Simulation summary

TiSi2 (space group Cmcm), H migration by the interstitial mechanism, no tunneling, in the fastest direction, along [100] by PBEsol + harmonic transition-state theory on rescaled r2SCAN geometries and vibrations (remark: not checked against measurements; most of the impurity would be trapped at vacancies, so a measured diffusivity would be lower) -> log10 of the diffusion coefficient in m²/s at 100 °C -9.2, log10 of the diffusion coefficient in m²/s at 400 °C -7.9, log10 of the diffusion coefficient in m²/s at 800 °C -7.3, diffusion Ea (local Arrhenius slope, 400 °C) 0.22 eV, log₁₀ of the diffusivity prefactor in m²/s at 400 °C -6.3
Al2Cu (space group I4/mcm), interstitial S (S_{i}) diffusion, in the slowest direction, within the (001) plane by PBEsol + harmonic transition-state theory on rescaled r2SCAN geometries and vibrations (remark: not checked against measurements; most of the impurity would be trapped at vacancies, so a measured diffusivity would be lower) -> log10 of the diffusion coefficient in m²/s at 100 °C -28.5, log10 of the diffusion coefficient in m²/s at 400 °C -18.4, log10 of the diffusion coefficient in m²/s at 800 °C -13.7, diffusion Ea (local Arrhenius slope, 400 °C) 1.68 eV, log₁₀ of the diffusivity prefactor in m²/s at 400 °C -5.8
RhSi (space group Pnma), H migration by the interstitial mechanism, no tunneling, in the fastest direction, nearly isotropic by PBEsol + harmonic transition-state theory on rescaled r2SCAN geometries and vibrations (remark: not checked against measurements) -> log10 of the diffusion coefficient in m²/s at 100 °C -11.7, log10 of the diffusion coefficient in m²/s at 400 °C -9.2, log10 of the diffusion coefficient in m²/s at 800 °C -8.2, diffusion Ea (local Arrhenius slope, 400 °C) 0.40 eV, log₁₀ of the diffusivity prefactor in m²/s at 400 °C -6.2